r2SCAN+rVV10 gives C10H16N4O2 [#2] a mean Bader charge on carbon atoms of 0.69 e, a mean Bader charge on hydrogen atoms of 0.04 e, a mean Bader charge on oxygen atoms of -1.16 e and a mean Bader charge on nitrogen atoms of -1.28 e.

r2SCAN meta-GGA predicts that Pt3Al [P4/mbm] has a mean Bader charge on platinum atoms of -0.74 e and a mean Bader charge on aluminum atoms of 2.22 e.

r2SCAN meta-GGA predicts that BiNbO4 [#5] has a mean Bader charge on bismuth atoms of 2.04 e, a mean Bader charge on niobium atoms of 2.81 e and a mean Bader charge on oxygen atoms of -1.21 e.

r2SCAN meta-GGA gives V2Mn4Ga3 [#164] a mean Bader charge on vanadium atoms of 0.60 e, a mean Bader charge on manganese atoms of 0.05 e and a mean Bader charge on gallium atoms of -0.47 e.

r2SCAN+rVV10 predicts that LaMnInSe3 [Pnma] has a mean Bader charge on lanthanum atoms of 1.84 e, a mean Bader charge on manganese atoms of 1.05 e, a mean Bader charge on indium atoms of 0.62 e and a mean Bader charge on selenium atoms of -1.17 e.

r2SCAN+rVV10 predicts that CaAgScCl6 [#163] has a mean Bader charge on silver atoms of 0.68 e, a mean Bader charge on calcium atoms of 1.59 e, a mean Bader charge on scandium atoms of 2.01 e and a mean Bader charge on chlorine atoms of -0.71 e.

r2SCAN+rVV10 gives Cs2TlAgBr4 [#63] a mean Bader charge on cesium atoms of 0.84 e, a mean Bader charge on thallium atoms of 0.67 e, a mean Bader charge on silver atoms of 0.42 e and a mean Bader charge on bromine atoms of -0.69 e.

r2SCAN+U+rVV10 predicts that NaTlCuCl6 [#5] has a mean Bader charge on sodium atoms of 0.89 e, a mean Bader charge on thallium atoms of 1.40 e, a mean Bader charge on copper atoms of 1.05 e and a mean Bader charge on chlorine atoms of -0.56 e.

r2SCAN meta-GGA predicts that LaMgIn [#74] has a mean Bader charge on lanthanum atoms of 1.07 e and a mean Bader charge on indium atoms of -1.85 e.

r2SCAN+rVV10 gives CrH2C4PO4 [#64] a mean Bader charge on chromium atoms of 1.13 e, a mean Bader charge on hydrogen atoms of -0.50 e, a mean Bader charge on carbon atoms of 0.93 e, a mean Bader charge on phosphorus atoms of 0.94 e and a mean Bader charge on oxygen atoms of -1.20 e.

r2SCAN meta-GGA predicts that Ba2Pd4Ge3Bi [#115] has a mean Bader charge on barium atoms of 1.29 e, a mean Bader charge on palladium atoms of -0.61 e, a mean Bader charge on germanium atoms of -0.06 e and a mean Bader charge on bismuth atoms of 0.03 e.

r2SCAN+rVV10 predicts that AgInAs2Se6 [#163] has a mean Bader charge on silver atoms of 0.37 e, a mean Bader charge on indium atoms of 1.20 e, a mean Bader charge on arsenic atoms of 0.50 e and a mean Bader charge on selenium atoms of -0.43 e.

r2SCAN+rVV10 predicts that Tl3(SeO4)2 [#166] has a mean Bader charge on thallium atoms of 0.99 e, a mean Bader charge on selenium atoms of 2.92 e and a mean Bader charge on oxygen atoms of -1.10 e.

r2SCAN+rVV10 gives Sr2CaAs2 [#72] a mean Bader charge on strontium atoms of 1.42 e, a mean Bader charge on calcium atoms of 1.33 e and a mean Bader charge on arsenic atoms of -2.08 e.

r2SCAN meta-GGA gives La2P3 [#166] a mean Bader charge on lanthanum atoms of 1.65 e and a mean Bader charge on phosphorus atoms of -1.10 e.

r2SCAN meta-GGA gives Ni5ZnAl2 [#139] a mean Bader charge on nickel atoms of -0.82 e, a mean Bader charge on zinc atoms of 0.21 e and a mean Bader charge on aluminum atoms of 1.94 e.

r2SCAN meta-GGA gives Ba2PbOsO6 [#2] a mean Bader charge on barium atoms of 1.60 e, a mean Bader charge on lead atoms of 1.41 e, a mean Bader charge on osmium atoms of 2.51 e and a mean Bader charge on oxygen atoms of -1.19 e.

r2SCAN meta-GGA predicts that Ag2CrO4 [#227] has a mean Bader charge on silver atoms of 0.80 e, a mean Bader charge on chromium atoms of 2.17 e and a mean Bader charge on oxygen atoms of -0.94 e.

r2SCAN+U+rVV10 predicts that Na4FeI6F [#216] has a mean Bader charge on sodium atoms of 0.87 e, a mean Bader charge on iron atoms of 1.24 e, a mean Bader charge on iodine atoms of -0.63 e and a mean Bader charge on fluorine atoms of -0.91 e.

r2SCAN meta-GGA predicts that SrLaMgZn [F-43m] has a mean Bader charge on strontium atoms of 1.19 e, a mean Bader charge on lanthanum atoms of 0.84 e, a mean Bader charge on magnesium atoms of -0.62 e and a mean Bader charge on zinc atoms of -1.41 e.

r2SCAN meta-GGA gives IrAgGa4 [#65] a mean Bader charge on iridium atoms of -1.14 e, a mean Bader charge on silver atoms of -0.33 e and a mean Bader charge on gallium atoms of 0.37 e.

r2SCAN meta-GGA predicts that orthorhombic CoTe2 [#58] has a mean Bader charge on cobalt atoms of 0.24 e and a mean Bader charge on tellurium atoms of -0.12 e.

r2SCAN meta-GGA predicts that NbNiAl [#107] has a mean Bader charge on niobium atoms of 0.42 e, a mean Bader charge on nickel atoms of -1.49 e and a mean Bader charge on aluminum atoms of 1.08 e.

r2SCAN meta-GGA gives KIF6 [#148] a mean Bader charge on potassium atoms of 0.93 e, a mean Bader charge on iodine atoms of 3.10 e and a mean Bader charge on fluorine atoms of -0.67 e.

r2SCAN+rVV10 gives AgInBi [#216] a mean Bader charge on silver atoms of -0.33 e, a mean Bader charge on indium atoms of 0.35 e and a mean Bader charge on bismuth atoms of -0.02 e.

r2SCAN meta-GGA gives Sr2Pt4AuSi3 [#115] a mean Bader charge on strontium atoms of 1.44 e, a mean Bader charge on platinum atoms of -1.25 e, a mean Bader charge on gold atoms of -0.40 e and a mean Bader charge on silicon atoms of 0.85 e.

r2SCAN+U gives CuFe2O2(PO4)2 [#14] a mean Bader charge on copper atoms of 1.41 e, a mean Bader charge on iron atoms of 2.04 e, a mean Bader charge on phosphorus atoms of 3.89 e and a mean Bader charge on oxygen atoms of -1.33 e.

r2SCAN meta-GGA predicts that Mg3Ag4Ge [I4/mmm] has a mean Bader charge on magnesium atoms of 1.57 e, a mean Bader charge on silver atoms of -1.05 e and a mean Bader charge on germanium atoms of -0.50 e.

r2SCAN+rVV10 predicts that C26H26S2 [#2] has a mean Bader charge on carbon atoms of -0.02 e, a mean Bader charge on hydrogen atoms of 0.01 e and a mean Bader charge on sulfur atoms of 0.16 e.

r2SCAN meta-GGA gives WNi2RhPt2 [#26] a mean Bader charge on tungsten atoms of 1.13 e, a mean Bader charge on nickel atoms of 0.10 e, a mean Bader charge on rhodium atoms of -0.44 e and a mean Bader charge on platinum atoms of -0.45 e.

r2SCAN meta-GGA gives Y6Pd2Ag [#71] a mean Bader charge on yttrium atoms of 1.13 e, a mean Bader charge on palladium atoms of -2.18 e and a mean Bader charge on silver atoms of -2.41 e.

r2SCAN+rVV10 predicts that C2H4ONF [#2] has a mean Bader charge on carbon atoms of 1.04 e, a mean Bader charge on hydrogen atoms of 0.31 e, a mean Bader charge on oxygen atoms of -1.27 e, a mean Bader charge on nitrogen atoms of -1.35 e and a mean Bader charge on fluorine atoms of -0.68 e.